formula, case, functional, remark, result
interstitial Ag near the interface of amorphous HfO2 on amorphous InGaZn4O7, "3.7 Å into the amorphous InGaZn4O7 from interface 2, bonded to 4 O at charge +5, bonded to 3 O + 3 Zn at charge +1", HSE06, one site in one model; the glass itself may hold the carrier; includes a wider rearrangement of the stack; involves a charge at which the stack's own anions bond to each other; the defect moves or rebonds away from this site; not converged with the cell's size; its depth differs with its charge, "Fermi level above the amorphous InGaZn4O7 VBM at which charge states +5 and +3 have equal formation energy 0.85 eV; trap depth below the conduction band of amorphous InGaZn4O7, +5/+3 transition 1.63 eV; Fermi level above the amorphous HfO2 VBM at which charge states +5 and +3 have equal formation energy 0.87 eV; trap depth below the conduction band of amorphous HfO2, +5/+3 transition 4.68 eV"
interstitial O near the interface of amorphous Al2O3 on amorphous InGaZn4O7, "4.3 Å into the amorphous InGaZn4O7 from interface 1, bonded to 1 Ga + 1 In + 2 Zn at charge 0, bonded to 2 Al + 1 In + 1 Zn at charge -2", HSE06, one site in one model; the glass itself may hold the carrier; includes a wider rearrangement of the stack; the defect moves or rebonds away from this site; not converged with the cell's size; its depth differs with its charge; this method missed its lab check, "Fermi level above the amorphous InGaZn4O7 VBM at which charge states 0 and -2 have equal formation energy 1.59 eV; trap depth below the conduction band of amorphous InGaZn4O7, 0/-2 transition 0.89 eV; Fermi level above the amorphous Al2O3 VBM at which charge states 0 and -2 have equal formation energy 1.38 eV; trap depth below the conduction band of amorphous Al2O3, 0/-2 transition 4.06 eV"